Calculations on neutral V_W (site 1 of 2) in W3TaSe8 (space group P-6m2) (supercell size: 36 atoms, reference: pure elements) with PBE+D3(BJ) yield a formation energy E_f of 4.96 eV.
Calculations on neutral V_Ta in NbTaLi2O6 (space group R3) (periodic cell with 40 atoms) with GGA-PBE yield a cell spin magnetic moment of 5 Bohr magnetons and a maximum atom-resolved spin moment of 0.833 Bohr magnetons.
Calculations on AlInBAs3 (space group P3m1) with PBE+D3 yield an electronic DOS in a window of about ±0.4 eV centered on the Fermi energy of 0.068 states/eV per atom.
With GGA-PBEsol, we obtain for InGaAlAs3 (space group P3m1) a calculated band gap of 0.19 eV.